Simulation summary

According to hybrid DFT (HSE06), a Si dangling bond (backed by three Si, a model of the Pb1 centre) with N in place of the Si near the interface of Si4O5N2 on Si(001) (1.1 Å into the Si from interface 2) (remark: one site in one model) has a net spin moment, q = +1 of 1 μB, a nearest-neighbor distance of the N atom, to Si, charge state +1 of 1.7 Å, an IAO charge on the nitrogen atom (q = +1) of -0.87 e and a largest atomic Hirshfeld spin population, on N, charge state +1 of 0.42 μB.

According to PBEsol on r2SCAN+rVV10 geometries, a shorted capacitor of polar (Pca21) Hf0.5Zr0.5O2 (001) between Ti-ended TiN(111) electrodes (8 cation planes thick, ordered alloy, rock-salt TiN strained to fit the film, abrupt single-domain model, polarization counted from cubic fluorite, polarized from bottom to top, with one O vacancy between cation planes 4 and 5 from the bottom, on a site that is fourfold in the bulk, one per 79 Å², neutral cell) (remark: not checked against measurements; the film became distorted at an interface) has an uncorrected vacancy formation energy referenced to O2 at 0 K of 6.04 eV.